First-principles data

r²SCAN predicts that the (100) facet of CaAuIn intermetallic (Pnma) (10.9-Å-thick slab) has a mean distance to the nearest neighbour of 2.888 Å, a distance between the film's outermost nuclei of 10.12 Å and a shortest distance between two atoms of 2.744 Å.
r²SCAN predicts that the (100) facet of Ta<sub>4</sub>MoC<sub>4</sub> (tantalum molybdenum carbide) (I4/m) (3.5-Å-thick slab) has a mean distance to the nearest neighbour of 2.069 Å, a distance between the film's outermost nuclei of 2.846 Å and a shortest distance between two atoms of 2.047 Å.